Calculated properties

1. P-AuBr(001)/hexagonal MoSe2(0001) interface: r²SCAN+rVV10 ideal work of separation (W_sep) 0.247 J m-2, minimum interfacial distance 3.59 angstrom, interface dipole (ID) -0.0650 eV
2. Ir(111) bonded to CaO(001): r²SCAN+rVV10 (remark: this method failed a lab check: a work of adhesion's change between two substrates) separation work 1.08 J m-2, work of adhesion (capped at twice the metal surface energy) 1.08 J m-2, equilibrium contact angle 129 °
3. face-centered cubic Al(111)/rhombohedral RbNdS2(0001) interface: r²SCAN+rVV10 (remark: this method failed a lab check: work of separation) ideal work of separation (W_sep) 0.223 J m-2
4. interface of GaAsP (50% P) with GaP, coherently strained to (001)-oriented GaAs0.125P0.875: HSE06 with spin–orbit coupling band offset CBM(GaP) − CBM(GaAs0.5P0.5) -0.0655 eV, band offset VBM(GaAs0.5P0.5) − VBM(GaP) 0.347 eV, calculated energy gap of GaAs0.5P0.5 1.87 eV, calculated energy gap of GaP 2.15 eV
5. γ-Sr2GeSe4(100)/cubic GaN(110) heterostructure: r²SCAN+rVV10 with HSE06 band edges band offset VBM(Sr2GeSe4) − VBM(GaN) 0.378 eV, band offset CBM(Sr2GeSe4) − CBM(GaN) 0.00719 eV
6. Fm-3m LaSe(100) on Fm-3m GeTe(100): r²SCAN+rVV10 (remark: this method failed a lab check: work of separation) ideal work of separation (W_sep) 1.23 J m-2
7. interface of AlGaN (68.75% Al) with AlN, coherently strained to (0001)-oriented AlN: HSE06 with spin–orbit coupling band offset CBM(AlN) − CBM(Al0.6875Ga0.3125N) 0.560 eV, calculated energy gap of Al0.6875Ga0.3125N 4.80 eV, calculated energy gap of AlN 5.64 eV
8. GdVO4 (space group I41/amd): DFT-r2SCAN shear modulus of elasticity 49 GPa, Young's modulus (Y) 130 GPa
9. monolayer arsenene on Ni(100): r²SCAN+rVV10 with HSE06 band edges (remark: the sheet didn't stay whole; this method failed a lab check: a barrier's change between two contacts, against spectra) Schottky barrier height for electrons 0.924 eV, Schottky barrier height for holes 1.18 eV
10. t-HfO2(100)/orthorhombic BeSiN2(010) interface: r²SCAN+rVV10 ideal work of separation (W_sep) 2.28 J m-2, minimum interfacial distance 1.63 angstrom, interface dipole (ID) -2.07 eV
11. Cu3GeTe4 (space group I-42m): r²SCAN+rVV10 incompressibility 61 GPa
12. P-3m1 Ta2C(0001) on P-62m Yb3Si5(10-10): r²SCAN+rVV10 ideal work of separation (W_sep) 3.88 J m-2, minimum interfacial distance 2.51 angstrom
13. body-centered cubic Li(100)/WC-type ZrTe(10-10) interface: r²SCAN+rVV10 ideal work of separation (W_sep) 0.983 J m-2, minimum interfacial distance 2.62 angstrom, contact potential difference -1.56 eV
14. Zr2MoIn (space group P4/mmm): DFT-r2SCAN incompressibility 123 GPa
15. Im-3m V(100) on P-3m1 CaMg2N2(0001): r²SCAN+rVV10 minimum interfacial distance 1.96 angstrom, interface dipole (ID) 2.54 eV
16. film of cubic Ca(100) on orthorhombic AgCuS(010), coincidence cell 3: r²SCAN+rVV10 with HSE06 band edges (remark: this method failed a lab check: a barrier's change between two metals on one substrate) Schottky barrier height for electrons -0.00853 eV, Schottky barrier height for holes 1.14 eV
17. HfSiS contact to ML GaTe: r²SCAN+rVV10 work of adhesion W_adh for rigid separation 0.290 J m-2, sheet-to-surface distance 3.30 angstrom, contact work function 4.72 eV, E_vac(with sheet) − E_vac(without sheet) -0.103 eV
18. Bi2Te2Se/GeI2 van der Waals heterostructure: HSE06 with r²SCAN's spin-orbit shift calculated energy gap of GeI2 2.66 eV
19. Ia-3 Dy2O3(110) on Pnma SnS(100): r²SCAN+rVV10 ideal work of separation (W_sep) 0.732 J m-2, minimum interfacial distance 2.10 angstrom, interface dipole (ID) -1.41 eV
20. tetragonal FeF2(110)/cubic SiC2N4(100) interface: r²SCAN+rVV10 minimum interfacial distance 1.63 angstrom, interface dipole (ID) -1.18 eV
21. P21/c Pt5Se4(001) on Fm-3m Pd(110): r²SCAN+rVV10 ideal work of separation (W_sep) 2.49 J m-2, minimum interfacial distance 2.55 angstrom, contact potential difference 0.564 eV
22. P63/mmc La(0001) on F-43m BP(111)B: r²SCAN+rVV10 (remark: this method failed a lab check: work of separation) ideal work of separation (W_sep) 3.24 J m-2
23. film of monoclinic Nb6C5(110) on trigonal Ge2Sb2Te5(0001): r²SCAN+rVV10 with HSE06 band edges (remark: this method failed a lab check: a barrier's change between two metals on one substrate) Schottky barrier height for electrons 0.0721 eV, Schottky barrier height for holes 0.261 eV
24. (20-1)-oriented α-Ga4GeO8 surface (space group C2/m): DFT-r2SCAN specific surface energy 0.9 J m-2